Calculated properties

Within DFT (PBEsol), a neutral Cr-on-Hf antisite in Hf2WCr3 (R-3m) (24-atom cell) is found to have an average DOS within approximately ±0.4 eV of the Fermi level of 0.754 states/eV per atom, a spin polarization P close to the Fermi level of 8.56 %, a total magnetic moment per cell of 0.312 μ_B and a largest atomic spin magnetic moment of 1.208 μ_B.
Within DFT (r2SCAN), ZrTi₂PdO (I4/mcm) is found to have an a-axis lattice constant of 5.625 Å and a lattice parameter c of 9.265 Å.